DFT results

* amorphous InGaZnO4 of low density (4.75 g/cm³), O atom (bonded to 3 Ga; 2.81 Å from the defect) at interstitial H (charge -1; as H on metal; nearest metals Ga at 1.5 Å, Ga at 3.6 Å, Ga at 3.6 Å and Zn at 3.9 Å): r²SCAN (remark: not checked against measurements; a learned potential made the glass; usually not the lowest form at this charge; without the cell's charged background, about 0.2 eV higher per unit of positive charge; with the core hole its sign may differ) initial-state O 1s binding-energy shift (relative to its element's mean in the defect-free film) -0.01 eV, initial-state O 1s binding-energy shift (relative to the same atom without the defect) -0.34 eV